Simulation summary

formula  symmetry  case  method  remark  highest zone-center phonon [cm⁻¹]
CoNiAs₂  P3̄m1  -0.8% uniaxial deformation along [112̄0]  PET-MAD-S 1.6 (machine-learned potential)  without LO-TO splitting  308